Calculated properties

compound  system  theory  remark  result
reaction Hdmap* → dmap* + H* on Si-terminated NiSi2(111)  Hdmap: 1-dimethylamino-2-propanol, dmap: 1-dimethylamino-2-propoxide  optB88-vdW//rev-vdW-DF2  the same calculation in rev-vdW-DF2 missed its lab check  activation barrier relative to the adsorbed reactant 0.53 eV; apparent activation energy relative to the gas-phase reactant -0.61 eV
the reaction CH2N* → HCN* + H* on Hf/N-terminated HfN(100)  -  rev-vdW-DF2  this method missed its lab check; the program warned about an electronic state  activation barrier relative to the adsorbed reactant 0.59 eV
*HCO → *CO + *H over Pt(111)  -  rev-vdW-DF2  this method missed its lab check  activation barrier relative to the adsorbed reactant 0.27 eV
the reaction CH2CCC* → CH2C* + C2* on Ni/Si-terminated NiSi(111) precovered with 13.0 Si per nm²  1.16 nm² cell  rev-vdW-DF2  this method missed its lab check on clean surfaces' barriers; the surface itself rearranges  activation barrier relative to the adsorbed reactant 1.52 eV; E_a,rev (from separately adsorbed products) 1.20 eV